Computed values

reduced-density amorphous InGaZnO4 (ρ = 5.24 g cm⁻³), O atom (bonded to 2 In and 2 Zn; 3.92 Å from the defect) at interstitial H (charge +1; as a hydroxyl; nearest metals In at 2.4 Å, In at 2.6 Å, Ga at 2.9 Å, Ga at 3.0 Å and Zn at 3.2 Å)
functional: r²SCAN
remark: not checked against measurements; a learned potential made the glass; without the cell's charged background, about 0.2 eV higher per unit of positive charge; with the core hole its sign may differ
initial-state O 1s binding-energy shift (relative to its element's mean in the defect-free film): -0.02 eV
initial-state O 1s binding-energy shift (relative to the same atom without the defect): 0.22 eV